HSE06 predicts that Zr substituting for Sr in Sr2CaInN in P4/mmm (1 in 16) has a density of states within about 0.4 eV of the Fermi energy of 0.567 states/eV per atom.

HSE06 gives orthorhombic scandium gallium telluride Sc<sub>5</sub>Ga<sub>2</sub>Te in Fmmm, No. 69 a density of states within about 0.4 eV of the Fermi energy of 0.838 states/eV per atom.

PBEsol predicts that trigonal Co<sub>2</sub>Pt<sub>3</sub>Ni intermetallic in P-3m1, No. 164 has a density of states within about 0.4 eV of the Fermi energy of 1.164 states/eV per atom, a spin polarization near E<sub>F</sub> of -49.15 %, a Hill-averaged shear modulus G<sub>H</sub> of 112.0 GPa, an aggregate Young's modulus Y (VRH) of 292.6 GPa, an elastic stiffness constant C<sub>11</sub> of 452.2 GPa and an elastic stiffness constant C<sub>12</sub> of 182.9 GPa.

HSE06 gives tetragonal TaTi<sub>2</sub>Mo<sub>5</sub> intermetallic in P4<sub>2</sub>/mmc, No. 131 a density of states within about 0.4 eV of the Fermi energy of 0.888 states/eV per atom.

revTPSS predicts that gallium substituting for aluminum (site 2 of 5) in monoclinic CoAl<sub>7</sub> intermetallic in P2/m, No. 10 (1 in 28) has a density of states within about 0.4 eV of the Fermi energy of 0.454 states/eV per atom.

vdW-DF-cx predicts that Ru2AgAu3O10 in Pmm2 has a density of states within about 0.4 eV of the Fermi energy of 0.236 states/eV per atom.

r²SCAN+rVV10 gives Mn substituting for Fe in YFeIrSi2 in I-4m2 (1 in 5) a density of states within about 0.4 eV of the Fermi energy of 0.432 states/eV per atom, a spin polarization near E<sub>F</sub> of -0.09 %, a net μ<sub>spin</sub> per cell of 2.454 Bohr magnetons and a largest on-site spin moment of 3.078 Bohr magnetons.

GFN1-xTB (tight binding) gives triclinic Ge<sub>15</sub>C in P1, No. 1 a density of states within about 0.4 eV of the Fermi energy of 0.094 states/eV per atom.

r²SCAN-L gives monoclinic CaMgCu intermetallic in P2<sub>1</sub>/c, No. 14 a density of states within about 0.4 eV of the Fermi energy of 0.566 states/eV per atom.

PBEsol gives monoclinic platinum gallium silicide Pt<sub>2</sub>GaSi in P2<sub>1</sub>/m, No. 11 a density of states within about 0.4 eV of the Fermi energy of 0.231 states/eV per atom.

optPBE-vdW gives silicon substituting for gallium in tetragonal TaV<sub>2</sub>Ga intermetallic in P4/mmm, No. 123 (1 in 8) a density of states within about 0.4 eV of the Fermi energy of 0.871 states/eV per atom.

HSE06+D3(BJ) predicts that antimony substituting for selenium (next to 2 Ti and 1 Zr) in monoclinic zirconium titanium selenide ZrTiSe<sub>4</sub> in P2/m, No. 10 (1 in 16) has a density of states within about 0.4 eV of the Fermi energy of 0.176 states/eV per atom.